Calculated properties

SbTe2 (No. 64) / r²SCAN+rVV10 / interband ε2 (3 eV): 18 / interband ε2 (5 eV): 3.9
K2CuVCl6 (C2) / HSE06 / calculated least direct gap: 2.01 eV
La2MnPt3Ge4 (No. 115) / r²SCAN / volume: 19.6 Å³/atom
AgBi5S8 (No. 216) / r²SCAN+rVV10 / elastic constant (C11): 67.8 GPa / elastic constant (C12): 53.1 GPa / elastic constant (C44): 8.7 GPa
LaBi3Mn4O12 (No. 6) / r²SCAN+U / energy above hull: 27 meV/atom / density: 7.99 g/cm³ / formation energy with spin-orbit coupling: -1.931 eV/atom
Rb2LiSbBr6 (No. 225) / HSE06 / calculated least direct gap: 3.49 eV / calculated band gap with spin-orbit coupling: 2.90 eV / calculated least direct gap with spin-orbit coupling: 3.40 eV
Nb2Fe3Ru (No. 166) / r²SCAN + SOC / orbital moments (spins along c, Nb): -0.001 μB / orbital moments (spins along c, Fe): 0.047 μB / orbital moments (spins along a, Nb): -0.003 μB / orbital moments (spins along a, Fe): 0.053 μB
LaPdAlGe2 (No. 119) / r²SCAN / formation energy: -0.74 eV/atom
CaZr2Zn6 (No. 191) / r²SCAN / quadrupole coupling size (Zn): 18.2 MHz / highest NQR line (Zn): 5.21 MHz
Ra3IrO6 (No. 12) / r²SCAN / Curie Weiss temperature: -158 K
FeCo5Ni12 (Cmmm) / r²SCAN / site moments (Fe): 3.05 μB
Cu2MnSbO4 (No. 164) / r²SCAN+U / magnetic moment: 0.50 μB/atom